DFT results

We ran r2SCAN+SOC on Nb (Fd-3m) and found that its theoretical E$_{gap}$ is 0.00 eV. When Nb (phase not stated) is measured, the band gap is 0 eV (a metal, no gap).
We ran DFT-PBEsol on a neutral vacancy on the C sublattice (v$_{\mathrm{C}}$) (next to 6 Ta) in Ta$_5$W$_2$VC$_8$ (Cm) (48-site supercell) and found that its N(E) within ~0.4 eV of E$_F$ is 0.391 states/eV per atom.
We ran DFT (LDA) on La$_2$GaN$_3$ (C2/c) and found that its theoretical smallest direct gap is 1.804 eV.
We ran DFT-PBEsol on a Ga$_3$NP$_2$(010) slab (Imm2) (slab thickness = 21.9 Å) and found that its ionization energy is 5.24 eV.
When a neutral Cr vacancy in CrSi2 (Fddd) (36-atom cell, Si-rich) is calculated with DFT (LDA) (remark: doubtful: it includes the strain energy of another functional's geometry), the ΔE$_f$ is 1.80 eV.
When substitutional Ba on the Hf site (BaHf) in Hf$_2$Ge (I4/mcm) (substitution level 1/16) is calculated with SOGGA11 (remark: doubtful: it includes the strain energy of another functional's geometry), the substitution energy E$_{sub}$ is 3.39 eV.
When Y$_3$BiO$_4$Se$_2$ (Amm2) is calculated with SG4, the effective mass of electrons is 0.89 m_e.
When a neutral S antisite on the Sn site (SSn) (next to 3 S) in Sn$_2$SSe (R3m) (28 atoms per supercell, pure elements as reference) is calculated with DFT-HSE06 (remark: doubtful: it includes the strain energy of another functional's geometry), the ΔE$_f$ is 1.21 eV.
We ran DFT-PBEsol on a neutral native Hg interstitial (Hg$_{\mathrm{i}}$) in MgCdHgTe$_3$ (P-4m2) (24 atoms per supercell, pure elements as reference) and found that its ΔE$_f$ is 1.17 eV.
We ran HSE06+D3(BJ) on a neutral vacancy on the Te sublattice (VTe) in TeBr$_4$ (P-1) (30-site supercell) and found that its theoretical largest spacing between adjacent energy levels near the Fermi level is 2.233 eV and its theoretical energy separation between the highest filled and lowest empty states is 2.233 eV.
We ran r2SCAN+D3(BJ) on substitutional Bi on the S site (BiS) (next to 1 Mo and 2 Ti) in TiMo$_3$S$_2$Se$_6$ (Cm) (substitution level 1/4) and found that its a is 27.05 Å, its b-axis lattice constant is 3.292 Å, its lattice constant c is 5.689 Å, its average distance from the impurity site to the 3 nearest atoms is 3.001 Å and its relative variation of the volume per atom is 2.397 %.
When substitutional La on the Y site (LaY) in Y$_2$Rh$_3$PdGa$_4$ (C222) (substitution level 1/6) is calculated with DFT-PBEsol, the N(E) within ~0.4 eV of E$_F$ is 0.556 states/eV per atom.